Calculated properties

crystal, system, method, remark, change in adsorption energy from the clean surface (positive if weaker) [eV]
NH2 on EtCp-precovered Ru(0001) (1.9 EtCp/nm²), 1.59 nm² surface supercell, optB88-vdW//rev-vdW-DF2, the same calculation in rev-vdW-DF2 missed its lab check on clean surfaces; the clean surface's cell may differ in width, 0.21